huntite-type yttrium gallium borate by r2SCAN → Pugh ratio (K/G) 2.81, speed of longitudinal sound waves 7.92 km/s, transverse elastic wave velocity vt 3.89 km/s, average sound velocity 4.37 km/s, Debye temperature (ΘD) 612 K, glass limit of κ_lat 1.9 W/mK
C10H16Cl3N5Os (C2/c) by r²SCAN+rVV10 → CBM effective mass 34.00 m0
Co4Ni4Pt5 (I4/m) by r2SCAN → resistivity × MFP, worst axis 15.2 ×10⁻¹⁶ Ω m², spin polarization of the current 57 %
Y2Ir4CuP3 (P-4m2) by r2SCAN (remark: metallic, and in good metals electrons carry most of the heat) → Pugh ratio (K/G) 2.81, speed of longitudinal sound waves 5.10 km/s, transverse elastic wave velocity vt 2.51 km/s, average sound velocity 2.81 km/s, Debye temperature (ΘD) 332 K, glass limit of κ_lat 0.89 W/mK
CaSbF5 (C2/c) by r2SCAN → atomic volume 17.9 A^3/atom
Zr2SiAsSe2 (P-4m2) by r²SCAN+rVV10 → real part of the dielectric function at 633 nm 7.8, Im(ε) at 633 nm 13
KNaPuF6 (P-31c) by r²SCAN shifted to the HSE06 gap → n(0) 1.41, high-frequency relative permittivity 2.00, real part of the complex refractive index at 589 nm 1.42, birefringence in the long-wavelength limit 0.038, birefringence at 589 nm 0.040, Abbe no. 75
Hf6NbSn2 (P-62m) by r2SCAN → principal component of the electric field gradient at the niobium site 3.11 ×10²¹ V/m², (Vxx − Vyy)/Vzz at the Nb site 0.00, Nb quadrupolar coupling magnitude 24.1 MHz, maximum niobium nuclear quadrupole resonance (NQR) frequency 4.02 MHz, principal component of the electric field gradient at the tin site 4.06 ×10²¹ V/m², (Vxx − Vyy)/Vzz at the Sn site 0.00
YMnC2 (Amm2) by r2SCAN → local magnetic moment on Y -0.06 μB, local magnetic moment on Mn 2.52 μB, local magnetic moment on C -0.05 μB
BiScOsO6 (P-31c) by r2SCAN → calculated band gap including spin-orbit coupling 0.00 eV
Pd2PtAu (R3m) by r2SCAN → closest Au–Au contact distance 2.79 angstrom, closest Pd–Pd contact distance 2.79 angstrom, closest Pt–Pt contact distance 2.79 angstrom
MnPaI6 (C2/m) by HSE06 → maximum magnitude of the atomic-sphere moment μ(Mn) 4.62 μB, maximum magnitude of the atomic-sphere moment μ(Pa) 1.02 μB
SrBiO2Cl (Cmcm) by r2SCAN → CBM effective mass 0.72 m0
Na2PuSbS4 (P2/m) by r2SCAN → size of the spin moment per plutonium atom with spin-orbit interaction included 4.53 μB
CsHgNpTe3 (Cmcm) by HSE06 → calculated smallest direct gap 1.29 eV
Hf2ZnN (R-3m) by r2SCAN → free-carrier plasma frequency 4.27 eV, RMS Fermi velocity 5.76 ×10⁵ m/s, ρ0λ product 16.0 ×10⁻¹⁶ Ω m², minimum plasma energy ħω_p 3.63 eV, maximum plasma frequency 4.55 eV, resistivity scaling figure of merit ρλ for the best axis 14.0 ×10⁻¹⁶ Ω m²
LaRhP (P213) by r2SCAN → heat of formation -1.39 eV atom⁻¹
Zr10VBi5 (I422) by r2SCAN → n(Bi 6p) per atom summed over filled states 3.6, centroid of the occupied Bi 6p PDOS (EF = 0) -3.62 eV
K2CuNbSe4 (Fddd) by r²SCAN+rVV10 → mean Bader atomic volume of potassium 22.6 Å^3, mean Bader atomic volume of copper 15.0 Å^3, mean Bader atomic volume of niobium 15.3 Å^3, mean Bader atomic volume of selenium 38.0 Å^3
Ti5Bi (P-62m) by r2SCAN → reflectivity (450 nm) 55 %, reflectivity (550 nm) 55 %, reflectivity (633 nm) 57 %, reflectivity (650 nm) 58 %
HfNiCuZn (F-43m) by r2SCAN → elastic tensor component C11 192 GPa, elastic tensor component C12 137 GPa, elastic tensor component C44 51.2 GPa
Na3NpO4(OH)2·6H2O (C2/c) by r²SCAN+rVV10 → energy above the hull (EAH) 2 meV/atom, cohesive energy 3.99 eV atom⁻¹, calculated density 3.12 g/cm³, formation energy per atom including spin-orbit coupling -1.489 eV atom⁻¹
potassium pyrotellurite (P21/c) by r2SCAN → bulk modulus K 32 GPa
BiNpPuO2 (Cmcm) by r2SCAN → local magnetic moment on Bi -0.12 μB, local magnetic moment on Np 3.21 μB, local magnetic moment on Pu 4.29 μB, local magnetic moment on O -0.05 μB